Calculated properties

Fe₅Si in C2/m by r²SCAN => N_3d(EF) of Fe in states/(eV·Fe atom) 0.43, N_3p(EF) of Si in states/(eV·Si atom) 0.21
Sr₅Ca₆La in Immm by r²SCAN => N_4d(EF) of Sr in states/(eV·Sr atom) 0.81, N_3d(EF) of Ca in states/(eV·Ca atom) 0.40, N_5d(EF) of La in states/(eV·La atom) 1.14, N_4f(EF) of La in states/(eV·La atom) 0.051
LaIrAl5 in P4/mmm by r²SCAN => N_5d(EF) of La in states/(eV·La atom) 0.36, N_4f(EF) of La in states/(eV·La atom) 0.074, N_5d(EF) of Ir in states/(eV·Ir atom) 0.21, N_3p(EF) of Al in states/(eV·Al atom) 0.17
SrPt3Ga6 in P21/m by r²SCAN => N_4d(EF) of Sr in states/(eV·Sr atom) 0.45, N_5d(EF) of Pt in states/(eV·Pt atom) 0.23, N_4s(EF) of Ga in states/(eV·Ga atom) 0.055, N_4p(EF) of Ga in states/(eV·Ga atom) 0.39
Y₈P₃NS₄ in R3̄m by r²SCAN => N_4d(EF) of Y in states/(eV·Y atom) 0.45, N_3p(EF) of P in states/(eV·P atom) 0.065, N_2p(EF) of N in states/(eV·N atom) 0.049, N_3p(EF) of S in states/(eV·S atom) 0.063
YPdSi in Imm2 by r²SCAN => N_4d(EF) of Y in states/(eV·Y atom) 0.41, N_4d(EF) of Pd in states/(eV·Pd atom) 0.19, N_3p(EF) of Si in states/(eV·Si atom) 0.35
CrNi₁₂Ga₃ in P4/mmm by r²SCAN => N_3d(EF) of Cr in states/(eV·Cr atom) 0.83, N_3d(EF) of Ni in states/(eV·Ni atom) 0.75, N_4s(EF) of Ga in states/(eV·Ga atom) 0.041, N_4p(EF) of Ga in states/(eV·Ga atom) 0.10
SrMg₂Ga₂ in I4/mmm by r²SCAN => N_4d(EF) of Sr in states/(eV·Sr atom) 0.42, N_4s(EF) of Ga in states/(eV·Ga atom) 0.034, N_4p(EF) of Ga in states/(eV·Ga atom) 0.70
Li3Au in Fm-3m by r²SCAN => N_5d(EF) of Au in states/(eV·Au atom) 0.032
La₂PtCu₄Ga₃ in P4̄m2 by r²SCAN => N_5d(EF) of La in states/(eV·La atom) 0.80, N_4f(EF) of La in states/(eV·La atom) 0.097, N_5d(EF) of Pt in states/(eV·Pt atom) 0.31, N_3d(EF) of Cu in states/(eV·Cu atom) 0.14, N_4s(EF) of Ga in states/(eV·Ga atom) 0.058, N_4p(EF) of Ga in states/(eV·Ga atom) 0.68
SrScB12 in P4/mmm by r²SCAN => N_4d(EF) of Sr in states/(eV·Sr atom) 0.056, N_3d(EF) of Sc in states/(eV·Sc atom) 0.85, N_2p(EF) of B in states/(eV·B atom) 0.034
Ag₂Zn₄Ga₅ in C2/m by r²SCAN => N_4d(EF) of Ag in states/(eV·Ag atom) 0.063, N_3d(EF) of Zn in states/(eV·Zn atom) 0.008, N_4s(EF) of Ga in states/(eV·Ga atom) 0.11, N_4p(EF) of Ga in states/(eV·Ga atom) 0.29
La₃MgSn₁₂ in P4/mmm by r²SCAN => N_5d(EF) of La in states/(eV·La atom) 0.48, N_4f(EF) of La in states/(eV·La atom) 0.20, N_5s(EF) of Sn in states/(eV·Sn atom) 0.081, N_5p(EF) of Sn in states/(eV·Sn atom) 0.41
Ni₆Pd₅Pt in Immm by r²SCAN => N_3d(EF) of Ni in states/(eV·Ni atom) 1.65, N_4d(EF) of Pd in states/(eV·Pd atom) 0.61, N_5d(EF) of Pt in states/(eV·Pt atom) 0.60
Sc₄FeIn₃ in P4/mmm by r²SCAN => N_3d(EF) of Sc in states/(eV·Sc atom) 0.61, N_3d(EF) of Fe in states/(eV·Fe atom) 1.00, N_5s(EF) of In in states/(eV·In atom) 0.021, N_5p(EF) of In in states/(eV·In atom) 0.19
CaAl in Cmcm by r²SCAN => N_3d(EF) of Ca in states/(eV·Ca atom) 0.55, N_3p(EF) of Al in states/(eV·Al atom) 0.51